Task: estimate the PBEsol result for AgCu2PSe4 [I-42m].
Answer: lowest optical phonon at the zone centre (negative if imaginary) 16.92 cm⁻¹

Task: estimate the PBEsol result for Ti2RhPtZn2 [P-6m2].
Answer: lowest optical phonon at the zone centre (negative if imaginary) -41.97 cm⁻¹

Q: What does HSE06 give for FeB-type TiSi [Pnma]?
A: The lowest optical phonon at the zone centre (negative if imaginary) is 177.0 cm⁻¹.

Task: estimate the CHGNet 0.3.0 (machine-learned potential) result for Si3C [P-3m1, No. 164] (uniaxial strain ε = +1% along [11-20]) (remark: doubtful: it relaxed to a cell whose proportions differ from the given one's by over 8%).
Answer: lowest optical phonon at the zone centre (negative if imaginary) 30.12 cm⁻¹

Q: What does r2SCAN give for Cd5HgTe6 [P31m]?
A: The lowest optical phonon at the zone centre (negative if imaginary) is 25.21 cm⁻¹, the mean lattice thermal conductivity at 300 K is 1.905 W/(m K), the lattice thermal conductivity along the c axis at 300 K is 2.135 W/(m K) and the mean lattice thermal conductivity at 300 K with a single isotope of each element is 1.913 W/(m K).

Q: What does HSE06 give for Sc2AlIn [Fm-3m, No. 225] (same cell size and shape as Sc2ZnIn)?
A: The lowest optical phonon at the zone centre (negative if imaginary) is 175.1 cm⁻¹.

Task: estimate the r2SCAN result for InNiCu2Sn8 [I4/mmm, No. 139].
Answer: lowest optical phonon at the zone centre (negative if imaginary) 46.95 cm⁻¹

Task: estimate the PBEsol result for Au2AgSn3In2 [C222] (on the lattice of Au2Ni3AgIn2).
Answer: lowest optical phonon at the zone centre (negative if imaginary) 62.76 cm⁻¹

Q: What does MACE-MPA-0 (machine-learned potential) give for BaCuZn2Ga [Imm2, No. 44]?
A: The lowest optical phonon at the zone centre (negative if imaginary) is 38.12 cm⁻¹.

Task: estimate the EAM (force field) result for TiAg3 [P63/mmc, No. 194] ((0001) in-plane biaxial strain of +2%).
Answer: lowest optical phonon at the zone centre (negative if imaginary) 61.04 cm⁻¹

Task: estimate the PBEsol result for Y2O [P63mc, No. 186].
Answer: lowest optical phonon at the zone centre (negative if imaginary) 33.27 cm⁻¹

Task: estimate the PBEsol result for Cs3F2Br [P-3m1] (-4.5% biaxial strain in the (10-10) plane).
Answer: lowest optical phonon at the zone centre (negative if imaginary) 40.45 cm⁻¹, mean electronic relative permittivity 2.682 and long-wavelength refractive index (mean over directions) 1.638

Q: What does r2SCAN give for K2NaInI4 [P2/m, No. 10] (uniaxial strain ε = -0.75% along [010])?
A: The lowest optical phonon at the zone centre (negative if imaginary) is 28.31 cm⁻¹, the mean electronic relative permittivity is 3.477 and the long-wavelength refractive index (mean over directions) is 1.865.

Q: What does PET-OMat-S (machine-learned potential) give for Fe5Ir [Cmmm, No. 65]?
A: The lowest optical phonon at the zone centre (negative if imaginary) is 137.8 cm⁻¹.

Q: What does HSE06+D3(BJ) give for HfSSe [P3m1, No. 156] (pressurized to 1 GPa)?
A: The lowest optical phonon at the zone centre (negative if imaginary) is 26.90 cm⁻¹.

Task: estimate the PBEsol result for Ba3Hf2O7 [I4/mmm].
Answer: lowest optical phonon at the zone centre (negative if imaginary) 61.45 cm⁻¹

Q: What does r2SCAN+D3(BJ) give for Sr2GeSiN4 [I-4, No. 82] (same cell size and shape as Ca2GeSiN4)?
A: The lowest optical phonon at the zone centre (negative if imaginary) is 156.1 cm⁻¹, the mean electronic relative permittivity is 4.915, the long-wavelength refractive index (mean over directions) is 2.217 and the birefringence (extraordinary less ordinary index) is -0.092.

Q: What does PET-OMAD-S (machine-learned potential) give for Ag2Ga2GeO6 [C2/m, No. 12] (pressurized to 12 GPa)?
A: The lowest optical phonon at the zone centre (negative if imaginary) is 45.02 cm⁻¹.

Q: What does PET-MAD-S 1.6 (machine-learned potential) give for WP4 [C2/c, No. 15]?
A: The lowest optical phonon at the zone centre (negative if imaginary) is 124.5 cm⁻¹.

Q: What does PBEsol give for Al4PAs2Sb [I-4]?
A: The lowest optical phonon at the zone centre (negative if imaginary) is 87.84 cm⁻¹.

Q: What does PET-MAD-S 1.6 (machine-learned potential) give for InGaAl6N8 [P3m1, No. 156]?
A: The lowest optical phonon at the zone centre (negative if imaginary) is 64.23 cm⁻¹, the mean lattice thermal conductivity at 300 K is 91.08 W/(m K), the lattice thermal conductivity across the c axis at 300 K is 122.0 W/(m K), the lattice thermal conductivity along the c axis at 300 K is 29.28 W/(m K) and the mean lattice thermal conductivity at 300 K with a single isotope of each element is 93.40 W/(m K).

Q: What does PBEsol give for W2TiSi2C5 [R3m, No. 160] (uniaxial strain ε = +2% along [0001])?
A: The lowest optical phonon at the zone centre (negative if imaginary) is 45.31 cm⁻¹.

Task: estimate the optB88-vdW result for WMoPt4 [P4/mmm].
Answer: lowest optical phonon at the zone centre (negative if imaginary) 43.21 cm⁻¹

Task: estimate the SevenNet-0 (machine-learned potential) result for LaRu2GeP [I4mm] (+2% biaxial strain in the (001) plane, other dimensions held).
Answer: lowest optical phonon at the zone centre (negative if imaginary) 53.14 cm⁻¹

Q: What does PET-OMat-S (machine-learned potential) give for HgZnCdSe3 [Cc, No. 9] (uniaxial strain ε = -1% along [010])?
A: The lowest optical phonon at the zone centre (negative if imaginary) is 27.66 cm⁻¹.

Q: What does r2SCAN give for Co3NiCu8 [P-3m1, No. 164]?
A: The lowest optical phonon at the zone centre (negative if imaginary) is 98.24 cm⁻¹.

Task: estimate the r2SCAN result for KRbCaZn2Se4 [Cm, No. 8].
Answer: lowest optical phonon at the zone centre (negative if imaginary) 59.50 cm⁻¹, mean electronic relative permittivity 4.574 and long-wavelength refractive index (mean over directions) 2.139

Task: estimate the SevenNet-0 (machine-learned potential) result for In2SbGaAlAs5 [Cm] (+1.5% uniaxial strain along [001]).
Answer: lowest optical phonon at the zone centre (negative if imaginary) 32.11 cm⁻¹

Task: estimate the rev-vdW-DF2 result for cubic antiperovskite Sr3GeO.
Answer: lowest optical phonon at the zone centre (negative if imaginary) 69.73 cm⁻¹

Task: estimate the PBEsol result for HfRh [Pmma].
Answer: lowest optical phonon at the zone centre (negative if imaginary) 45.55 cm⁻¹

Task: estimate the PBEsol+D4 result for CsKH2 [R3m].
Answer: lowest optical phonon at the zone centre (negative if imaginary) 60.47 cm⁻¹, mean electronic relative permittivity 3.233, long-wavelength refractive index (mean over directions) 1.798 and birefringence (extraordinary less ordinary index) 0.033

Task: estimate the r2SCAN result for L21 Co2MnGa (uniaxial strain ε = +1.6% along [110]).
Answer: lowest optical phonon at the zone centre (negative if imaginary) 217.0 cm⁻¹